crystal & system & theory & remark & result \\
\hline
the gas-phase reaction Bi(NEtMe)3 → Bi(NEtMe)2 + NEtMe & - & ωB97M-V//PBE0-D3(BJ) & not checked against measurements & enthalpy of bond dissociation at 298 K 186.6 kJ/mol; Δ$_{r}$G (298 K, 1 bar) 125 kJ/mol; Δ$_{r}$G (500 K, 1 bar) 82 kJ/mol; Δ$_{r}$G (700 K, 1 bar) 40 kJ/mol \\
gas-phase reaction VBr4 → VBr3 + Br & - & PBE0-D3(BJ) & - & enthalpy of bond dissociation at 298 K 232.9 kJ/mol; entropy of reaction, ΔS$_{rxn}$ (T = 298 K, P = 1 bar) 146 J/(mol K) \\
the gas-phase reaction WCl5(CO) → WCl5 + CO & - & ωB97M(2)//PBE0-D3(BJ) & this method missed its lab check; spin-orbit coupling is treated only roughly & enthalpy of bond dissociation at 298 K 40.9 kJ/mol \\
gas-phase reaction Rh(Me-amd)(cod) → Rh(cod) + Me-amd & Me-amd: N,N'-dimethylacetamidinato, cod: 1,5-cyclooctadiene & ωB97M-V//PBE0-D3(BJ) & not checked against measurements; unsure, as CCSD(T) disagrees & enthalpy of bond dissociation at 298 K 370.7 kJ/mol; Δ$_{r}$G (298 K, 1 bar) 310 kJ/mol; Δ$_{r}$G (500 K, 1 bar) 266 kJ/mol; Δ$_{r}$G (700 K, 1 bar) 222 kJ/mol \\
gas-phase reaction Ti(CF3)Cl3 → TiCl3 + CF3 & - & PBE0-D3(BJ) & - & enthalpy of bond dissociation at 298 K 176.8 kJ/mol; entropy of reaction, ΔS$_{rxn}$ (T = 298 K, P = 1 bar) 175 J/(mol K) \\
gas-phase reaction InMe2(hmds) → InMe2 + hmds & hmds: bis(trimethylsilyl)amido & PBE0-D3(BJ) & not checked against measurements & enthalpy of bond dissociation at 298 K 335.5 kJ/mol; entropy of reaction, ΔS$_{rxn}$ (T = 298 K, P = 1 bar) 215 J/(mol K) \\
gas-phase reaction ReF2 → ReF + F & - & r2SCAN-D4//PBE0-D3(BJ) & a ground state's spin is unsure & enthalpy of bond dissociation at 298 K 576.9 kJ/mol \\
the gas-phase reaction Pb(NH2)4 → Pb(NH2)3 + NH2 & - & ωB97M(2)//PBE0-D3(BJ) & not checked against measurements & enthalpy of bond dissociation at 298 K 211.1 kJ/mol \\
gas-phase reaction In(OMe) → In + OMe & - & ωB97M-V//PBE0-D3(BJ) & not checked against measurements; spin-orbit coupling is treated only roughly & enthalpy of bond dissociation at 298 K 324.8 kJ/mol; Δ$_{r}$G (298 K, 1 bar) 295 kJ/mol; Δ$_{r}$G (500 K, 1 bar) 272 kJ/mol; Δ$_{r}$G (700 K, 1 bar) 249 kJ/mol \\
gas-phase reaction ZrF4(AsH3) → ZrF4 + AsH3 & - & ωB97M-V//PBE0-D3(BJ) & not checked against measurements & enthalpy of bond dissociation at 298 K 27.5 kJ/mol; Δ$_{r}$G (298 K, 1 bar) -9 kJ/mol; Δ$_{r}$G (500 K, 1 bar) -36 kJ/mol; Δ$_{r}$G (700 K, 1 bar) -63 kJ/mol \\
gas-phase reaction Pt(CO)3(PMe3) → Pt(CO)2(PMe3) + CO & - & ωB97M(2)//PBE0-D3(BJ) & not checked against measurements & enthalpy of bond dissociation at 298 K 72.1 kJ/mol \\
gas-phase reaction Cu(acac)(PF3) → Cu(acac) + PF3 & acac: acetylacetonato & r2SCAN-D4//PBE0-D3(BJ) & this method missed its lab check & enthalpy of bond dissociation at 298 K 174.9 kJ/mol \\